Computed values

Crystal & Space group & Theory & Result \\
\hline
rhombohedral Co$_{2}$Ni$_{2}$Ga & R$\bar{3}$m & DFT-r2SCAN & resistivity times mean free path along worst axis 16.6 ×10⁻¹⁶ Ω m² \\
Ca2Mg3Zn & P63/mmc & DFT-r2SCAN & unscreened plasma energy of free electrons 4.06 eV; least unscreened plasma energy over polarisations 3.84 eV; lowest plasmon 10.53 eV; plasmonic quality −ε1/ε2 at 633 nm 1.6; sunlight absorbed by an opaque piece 24 %; daylight through a 10 nm film 36 % \\
X2-Sc2SiO5 & C2/c & DFT-r2SCAN & bulk modulus 134 GPa \\
tetragonal La$_{2}$Ni$_{4}$ZnGe$_{3}$ & P$\bar{4}$m2 & DFT-r2SCAN & quadrupole coupling size (Zn) 9.34 MHz; highest NQR line (Zn) 2.80 MHz \\
Br2Rb2Se2U & I4/mmm & r²SCAN+rVV10 & energy above hull 66 meV/atom; cohesive energy 4.01 eV/atom; density 4.62 g/cm³; formation energy with spin-orbit coupling -1.716 eV/atom \\
monoclinic RbRhF$_{4}$ & C2/c & DFT-r2SCAN & electron mass (along b) 2.5 m_e; electron mass (along c) 2.6 m_e \\
tetragonal Rb$_{2}$TlInSe$_{4}$ & I$\bar{4}$ & r²SCAN+rVV10 & band centre from the valence band top (filled shells, In 5s) -5.88 eV; electrons per atom (filled shells, In 5p) 1.6; electrons per atom (filled shells, Se 4p) 4.7; band centre from the valence band top (filled shells, Se 4p) -1.65 eV \\
orthorhombic Zr$_{6}$IrPd$_{5}$ & Immm & DFT-r2SCAN & states at the Fermi level 0.93 per eV per atom \\